First-principles data

1. orthorhombic NbMoN$_2$ [Pnnm]: PBEsol lattice parameter along the a axis 4.933 Å, lattice constant b 5.716 Å, lattice parameter c 2.890 Å, calculated density 8.839 g/cm^3, average nearest-neighbor distance 2.182 Å
2. tetragonal CsCaAs [P4/nmm]: r2SCAN volume 37 A^3/atom
3. tetragonal Au$_4$GeBi$_2$S [I4/mmm]: HISS volume 21 A^3/atom
4. orthorhombic SrCaHf$_2$O$_6$ [Pmc2$_1$]: SevenNet-l3i5 (machine-learned potential) wavenumber of the lowest-lying optical phonon at the Brillouin zone centre (negative if imaginary) 82.43 cm-1